Calculated properties

bare Pnma-NiSi(010) (shortest cell edge along b), surface Ni atom (bonded to H and 4 Si, and to Si of the adsorbate; 0.1 Å below the adsorbate-free surface's top heavy atom) beside reacted SiH2 (split into SiH (on Ni and Si) and H (on Ni)), surface concentration Γ = 0.89 nm⁻² / RPBE ΔSCF on r²SCAN+rVV10 geometries (remark: its lab check passed, but had no case like this; the thin slab distorts; the surface is metastable, as it has a lower form; other products may be lower) / Ni 2p3/2 binding energy shift relative to the substrate peak: -0.68 eV
gaseous bis(1-dimethylamino-2-methyl-2-propoxo)nickel (Ni(dmamp)2), Ni atom (bonded to 2 O and 2 N), one molecule in free space / PBEsol ΔSCF on r²SCAN+rVV10 geometries (remark: its lab check passed, but lacked some of these elements; functionals disagree widely; less sure for a transition metal in a compound) / XPS chemical shift of Ni 2p3/2 vs. Ni bonded to 4 C in Ni(CO)₄(g): -3.12 eV
pristine nickel (111) substrate, surface Ni atom (bonded to 9 Ni; level with the surface's top heavy atom; one of 16 alike) / RPBE ΔSCF on r²SCAN+rVV10 geometries (remark: about the mean of a spin-split line) / Ni 2p3/2 binding energy shift relative to the substrate peak: -0.34 eV
gaseous bis(1-dimethylamino-2-propoxo)nickel (Ni(dmap)2), Ni atom (bonded to 2 O and 2 N), isolated molecule / HSE06 ΔSCF on r²SCAN+rVV10 geometries (remark: its lab check passed, but lacked some of these elements; functionals disagree widely; less sure for a transition metal in a compound) / XPS chemical shift of Ni 2p3/2 vs. Ni bonded to 4 C in Ni(CO)₄(g): -1.63 eV